| Crystal | Symmetry | Case | Functional | Remark | Isotropic hyperfine constant a(²⁹Si) [MHz] | Axial component b of the ²⁹Si hyperfine tensor (A∥ = a + 2b) [MHz] |
|---|---|---|---|---|---|---|
| Si | - | Ga–Se defect pair (Ga_Si–Se_Si), charge 0, spin 1/2, about C3v symmetry, nucleus: Si with 4 Si at 2.35 to 2.36 Å, 3.86 Å from the atom with the most spin, mean of 3 alike | r²SCAN on HSE06 geometries | probably depends on the cell's size; the isotropic part lacks core polarization | -10.9 | -0.77 |
| 3C-SiC | No. 216 | B–B defect pair (B_C–B_Si), 3C polytype, charge -1, spin 1/2, about C3v symmetry, nucleus: Si with 4 C at 1.89 to 1.90 Å, 4.66 Å from the atom with the most spin, mean of 3 alike | HSE06 | the isotropic part lacks core polarization | -26.5 | -3.71 |
| beta-Si3N4 | - | Ge–Mg defect pair (Ge_Si–Mg_Si), charge -1, spin 1/2, about Cs symmetry, nucleus: Si with 4 N at 1.72 to 1.73 Å, 1.73 Å from the atom with the most spin | DD-PBE0 on HSE06 geometries | the isotropic part lacks core polarization | 28.9 | 0.37 |